Computed values

We ran rev-vdW-DF2 on the reaction CH3C(CH)OH* → CH3C(C)OH* + H* on Ru/Si-terminated CsCl-type RuSi(110) (remark: this method missed its lab check) and found that its activation barrier from the adsorbed reactant is 0.20 eV.
When P42/nmc tetragonal HfO2, La on 6.25% of cation sites, compensating O vacancies on 1.56% of O sites (lattice-matched to the polar phase's (001) plane under -1% biaxial strain, own minimum-energy orientation, cation disorder from a single Hf30La2O63 SQS) is calculated with r²SCAN+rVV10 (remark: the tetragonal cell is distorted, and is tetragonal only on average), the density is 10.300 g/cm³ and the effective polar phonon frequency is 262 cm-1.
We ran rev-vdW-DF2//r²SCAN+rVV10 on AsH3 adsorbed on buckled-dimer p(2×2) phase of the clean Si0.5Ge0.5 (100) face (1.22 nm² supercell) (remark: not checked against measurements; one random arrangement of the alloy) and found that its molecular adsorption energy (negative if bound) is -0.77 eV.
We ran HSE06 (relaxed in HSE06) on substitutional N on the O site in amorphous Ga-Zn-O (Ga:Zn = 2:1) (at the oxygen site bound to gallium at 1.81 and 1.88 Å and to zinc at 1.99 Å before defect formation) (remark: a learned potential made the glass; not checked against measurements, and a related check on crystals missed; one site in one model) and found that its transition level below conduction band (+1/0) is 1.68 eV, its transition level below conduction band (0/-1) is 1.01 eV, its transition level above valence band (+1/-1) is 2.00 eV, its transition level above valence band (+1/0) is 1.67 eV and its transition level above valence band (0/-1) is 2.33 eV.
When Al on Si's site next to a vacancy of Si in diamond cubic Si [Fd-3m] (charge 0, spin 1/2, about C2h symmetry, nucleus: Si with 4 Si at 2.34 to 2.36 Å, 2.36 Å from the atom with the most spin, mean of 4 alike) is calculated with HSE06 hybrid DFT (remark: sensitive to the k-mesh; the isotropic part lacks core polarization), the principal ²⁹Si hyperfine value (smallest in size) is -0.30 MHz, the principal ²⁹Si hyperfine value (middle in size) is 0.54 MHz and the principal ²⁹Si hyperfine value (largest in size) is -6.82 MHz.
We ran rev-vdW-DF2 on Ir(CH3C(O)CC(CH3)O)(CO)2* → Ir(CO)2* + CH3C(O)CC(CH3)O* on Ir(211) and found that its Ir-C distance in the transition state (breaking bond) is 2.57 Å, its magnitude of the transition state's imaginary frequency (rigid slab) is 73 cm-1, its net Bader charge on the adsorbate in the transition state is -0.43 e and its zero-point correction to the forward barrier is 0.01 eV.
When molybdenum diffusing by the vacancy mechanism in hexagonal Ti5Si3 [P63/mcm] (Ti-site substitutional–vacancy pair, vacancy also on the Ti site) is calculated with optB86b-vdW on r²SCAN geometries (remark: not checked against measurements), the solute-vacancy binding energy (positive if they attract) is 0.04 eV.
When a Zn atom (neighbours O at 1.92, 1.94 and 2.14 Å; H at 1.68 Å; nearest metal Zn at 3.05 Å; 1.68 Å from the defect) at an O vacancy holding one H (charge +1; as H on metal; the missing O was bonded to 2 Ga and 2 Zn; nearest metals Zn at 1.8 Å, Zn at 2.0 Å, Ga at 2.5 Å, Zn at 3.0 Å and Ga at 3.0 Å) in amorphous Ga-Zn oxide (Ga:Zn = 1:1) is calculated with LAK on r²SCAN geometries (remark: such values missed their lab check; a learned potential made the glass), the quadrupole coupling C_Q of ⁶⁷Zn is 17.1 MHz and the field-gradient asymmetry η is 0.53.
We ran PBEsol (partly with r²SCAN force constants) + T-matrix and Boltzmann transport on C on Ga's site in alpha-Ga2O3 [R-3c] (charge +1, C relaxed off the site, no free-carrier scattering, 1e20 defects/cm³, 300 K, relaxation-time approximation) (remark: the same calculation in r2SCAN missed its lab check on dopants that give free carriers; the defect's scattering is probably a little low) and found that its phonon frequency (below which 50% of the heat is carried) is 2.3 THz and its phonon mean free path (below which 50% of the heat is carried) is 57 nm.
We ran optB88-vdW//rev-vdW-DF2 on the dissociation step *CH2CCCHCHCHCO → *CH2CCCHCHCH + *CO on the (211) facet of Rh (remark: the same calculation in rev-vdW-DF2 missed its lab check) and found that its activation barrier from the adsorbed reactant is 0.53 eV.
We ran r2SCAN meta-GGA on an O atom (neighbours Ga at 1.87 Å (which has 4 O), In at 2.09 Å (4 O), In at 2.14 Å (5 O); 2.57 Å from the defect) at an O vacancy holding one H (charge 0; as H on metal; the missing O was bonded to 2 In, 1 Ga and 1 Zn; nearest metals In at 1.9 Å, In at 2.0 Å, In at 2.6 Å, In at 2.8 Å and Ga at 3.4 Å) in a-InGaZnO (In:Ga:Zn = 2:3:1) (remark: not checked against measurements; a learned potential made the glass; this form is never the stable one in HSE06) and found that its isotropic ¹⁷O hyperfine coupling is -63.1 MHz, its principal ¹⁷O hyperfine value (smallest in size) is -48.9 MHz, its principal ¹⁷O hyperfine value (middle in size) is -49.1 MHz and its principal ¹⁷O hyperfine value (largest in size) is -91.4 MHz.
We ran r²SCAN on r²SCAN+rVV10 geometries on intact adsorbed HfCl4 on fluorinated (-111) surface of monoclinic HfO2 with 18.3 F atoms per nm² (coverage = 0.76/nm2) (remark: the surface is metastable, as it has a lower form; partly dissociated, with a bond stretched by over 18%; a bond of the surface opens) and found that its shift of the vacuum level by the adsorbate (relative to the adsorbate-free surface) is 0.31 eV.
When the gas-phase reaction [BCl2(NEtMe)]2 → 2 BCl2(NEtMe) is calculated with PBE0-D3(BJ) (remark: not checked against measurements), the dissociation enthalpy at 298 K is 55.5 kJ/mol and the reaction entropy at 298 K and 1 bar is 258 J/(mol K).
When cubic Al [Fm-3m] ((111)[11-2] shear with a fixed superimposed hydrostatic pressure of 4 GPa, other stresses relaxed to their hydrostatic values, stress and strain in excess of the hydrostatic preload) is calculated with r2SCAN meta-GGA (remark: past the first instability in r2SCAN), the distance between the Al-Al neighbours that the load stretches most (at 17.5% shear strain) is 3.058 Å, the distance between the Al-Al neighbours that the load stretches most (at 21% shear strain) is 3.121 Å and the distance between the Al-Al neighbours that the load stretches most (at 24.5% shear strain) is 3.183 Å.
When a pair of neutral Ru atoms in vacuum (lowest-lying state found, measured from the free-atom dissociation limit) is calculated with scalar-relativistic LDA (remark: not checked against measurements), the interaction energy (0.3 Å apart) is 11314.7 eV, the interaction energy (0.35 Å apart) is 7771.2 eV, the interaction energy (0.4 Å apart) is 5371.8 eV, the interaction energy (0.45 Å apart) is 3791.0 eV, the interaction energy (0.5 Å apart) is 2767.9 eV and the interaction energy (0.6 Å apart) is 1573.4 eV.
When interstitial H in a-InGaZnO4 at a reduced density of 4.75 g/cm³ (168-atom cell, configuration 6) is calculated with HSE06 (relaxed in HSE06) + transition-state theory with r²SCAN prefactors (remark: a learned potential made the glass; the activation energy is too high, to judge by measurements), the log10 of the defect's diffusivity in cm²/s (at 100 °C, Fermi level at the conduction band minimum, with trapping at charge -1) is -20.9, the log10 of the defect's diffusivity in cm²/s (at 200 °C, Fermi level at the conduction band minimum, with trapping at charge -1) is -16.8, the log10 of the defect's diffusivity in cm²/s (at 300 °C, Fermi level at the conduction band minimum, with trapping at charge -1) is -14.2 and the log10 of the defect's diffusivity in cm²/s (at 400 °C, Fermi level at the conduction band minimum, with trapping at charge -1) is -12.3.